Calculated properties

| Crystal | Symmetry | Case | Functional | Remark | Result |
|---|---|---|---|---|---|
| sinoite (disilicon dinitride oxide) | - | Al(i) center | HSE | a lower state may be missing; a charge may not be stable; the host's gap may be too narrow; this method missed its lab check | (-2/-3) defect level above the top of the valence band 5.52 eV; (-2/-3) defect level below the bottom of the conduction band 1.07 eV |
| alpha-quartz silica | - | S(O)–F(O) complex, overall spin moment 1 μB when the defect charge is 0, 0 μB when it is -1, metastable arrangement when it is -1 | DD-r²SCAN | one charge is never the lowest (negative U) | (0/-1) defect level above the top of the valence band 7.68 eV; (0/-1) defect level below the bottom of the conduction band 2.90 eV |
| diamond-cubic Ge | Fd-3m | B on Ge's site next to S on Ge's site, net spin 0 μB at charge +1 and 1 μB at charge 0 | HISS | this method missed its lab check | (+1/0) defect level above the top of the valence band 0.52 eV; (+1/0) defect level below the bottom of the conduction band 0.54 eV |
| wurtzite AlN | P63mc | K on Al's site, net spin 0 μB at charge +2 and 1 μB at charge +1 | r²SCAN | the spin is unsure; may be a broken-symmetry spin state; this method missed its lab check | (+2/+1) defect level above the top of the valence band 0.16 eV; (+2/+1) defect level below the bottom of the conduction band 4.75 eV |
| 4H-SiC | P63mc | vanadium (V, which isn't a vacancy) on Si's site next to interstitial H, in its lowest form at each charge | DD-r²SCAN | not checked against measurements | (+1/0) defect level above the top of the valence band 1.35 eV; pressure derivative of the (+1/0) level position above the valence-band maximum 5 meV/GPa; ∂(E_CBM − ε(+1/0))/∂P -2 meV/GPa |
| zinc-blende SiGe | F-43m, #216 | H(i)–C(Si) complex, ordered alloy, total magnetic moment 0 μB for q = +1 and 1 μB for q = 0 | r²SCAN | the same atoms are lower as another defect; one charge would lose its carrier to a band; this method missed its lab check | (+1/0) defect level above the top of the valence band -0.04 eV; (+1/0) defect level below the bottom of the conduction band 0.82 eV |
| rhombohedral BaTiO3 | R3m | Ca on Ba's site | DD-RSH-CAM | - | (+3/0) defect level above the top of the valence band 1.43 eV; (+3/0) defect level below the bottom of the conduction band 3.76 eV |
| rhombohedral YOF | R-3m | Re on Y's site | DD-RSH-CAM | spin-orbit coupling matters here, and is left out; less sure for a partly filled d or f shell; a charge may not be stable; the host's gap may be too wide | (+2/+1) defect level above the top of the valence band 4.79 eV; (+2/+1) defect level below the bottom of the conduction band 3.74 eV; (+1/0) defect level above the top of the valence band 4.99 eV; (+1/0) defect level below the bottom of the conduction band 3.53 eV |
| corundum (alumina) | - | Cu(i) center, spin magnetic moments of 0 and 1 μB in charge states +1 and 0, respectively | HSE | one charge is never the lowest (negative U) | (+1/0) defect level above the top of the valence band 7.71 eV; (+1/0) defect level below the bottom of the conduction band 0.40 eV |
| monoclinic gallium oxide | - | H(i)–Li(Ga) complex, Ga site, CN = 4 (O), d_avg = 1.84 Å, M = 2 μB (q = +1), 1 μB (q = 0) | HSE | - | (+1/0) defect level above the top of the valence band 1.06 eV; (+1/0) defect level below the bottom of the conduction band 3.15 eV |
| bixbyite indium oxide | Ia-3, #206 | Os(In) center, 6-fold O-coordinated In site, mean distance 2.18 Å, total magnetic moment 2 μB for q = +3 and 3 μB for q = +2, metastable configuration for q = +3 | HISS | the host itself traps this carrier about as well; this method missed its lab check | (+3/+2) defect level above the top of the valence band 0.47 eV; (+3/+2) defect level below the bottom of the conduction band 3.07 eV |
| wurtzite zinc oxide | - | S(O)–Na(Zn) complex, lowest-energy configuration for each charge state | HSE | not checked against measurements | (+3/+1) defect level above the top of the valence band 0.83 eV; pressure derivative of the (+3/+1) level position above the valence-band maximum -29 meV/GPa; ∂(E_CBM − ε(+3/+1))/∂P 46 meV/GPa |